Q: What does rev-vdW-DF2//r²SCAN+rVV10 give for the reaction Fe(CO)5 → Fe(CO)4* + CO (neutral ligand's displacement) on hydroxylated (0001) surface of α-Al₂O₃ with a bridging OH density of 15.3 nm⁻² (1.37 nm² surface cell) (remark: not checked against measurements)?
A: The transition-state energy relative to the adsorbed state is 1.76 eV, the apparent barrier referenced to separated reactants is 1.29 eV, the backward barrier from the adsorbed products is 0.74 eV and the ΔE‡_overall, largest rise from any state to a subsequent one, desorption step included is 1.76 eV.

Task: estimate the r2SCAN result for B bound to the Zr vacancy in orthorhombic ZrSi₂ (zirconium silicide) [Cmcm, No. 63] (B coordination: 3 Si + 1 Zr, off-lattice host Si) (remark: not checked against measurements).
Answer: E_b of interstitial B to the vacancy (no ZPE, E_b > 0 for attraction) 1.45 eV and binding energy E_b between the vacancy and the B interstitial (zero-point vibrations included, positive if binding is favourable) 1.45 eV